r2SCAN meta-GGA run on MoAu5 in P-62m finished: atomic volume = 17.2 A^3/atom
HSE06 hybrid DFT run on Ta2CoZn in P4/mmm finished: single-crystal elastic constant C13 = 138.4 GPa, single-crystal elastic constant C33 = 218.3 GPa, single-crystal elastic constant C44 = 120.1 GPa, Poisson's ratio νH in the Hill approximation = 0.327, longitudinal wave velocity of the polycrystalline aggregate = 4.565 km s⁻¹, transverse sound velocity vt of the polycrystalline aggregate = 2.312 km s⁻¹
GGA-PBEsol run on tetragonal Pb4S2SeTe in I-42m, tetragonal finished: atomic volume = 38.5 A^3/atom
DFT-LDA run on tetragonal Zn6NiMn in I4/mmm, tetragonal, P = 12 GPa finished: magnetic moment per atom = 0.00 μB/atom
HSE06 hybrid DFT run on orthorhombic Al2In3B3P8 in P222, orthorhombic, +2% equibiaxial strain in (010) finished: calculated Eg = 1.34 eV
GGA-PBEsol run on tetragonal GaMnCo2 in P4/mmm, tetragonal, starting from P4/mmm structure 2 finished: bulk modulus K = 214 GPa
DFT-LDA run on RbIrF6 in R-3m, on the lattice of KIrF6 finished: density of states N(E) averaged over approximately EF ± 0.2 eV = 0.860 states/eV per atom, DOS spin polarization near EF = -99.96 %, highest spin moment of any atom = 0.851 μ_B
GGA-PBEsol run on rhombohedral Cu3Mg2SbO6 in R-3c, rhombohedral, ε_biax = -2.4% in the (10-10) plane, all other strains zero finished: total energy per atom referenced to zero strain = 19.38 meV atom⁻¹, mean biaxial stress (tension positive) = -10.47 GPa